DFT results

Within r²SCAN on HSE06 geometries, a B_Si-Na_i pair in quartz (SiO2) (P3221, No. 154) (charge -1, spin 1/2, about C1 symmetry, nucleus: O with 2 Si at 1.60 to 1.75 Å and 1 Na at 2.23 Å, 1.75 Å from the atom with the most spin) (remark: this charge is never the stable one; in a test radical the isotropic part was over 25% off the all-electron value) is found to have an isotropic ¹⁷O hyperfine coupling a of -168 MHz and an axial ¹⁷O hyperfine coupling b (A∥ = a + 2b) of -15.3 MHz.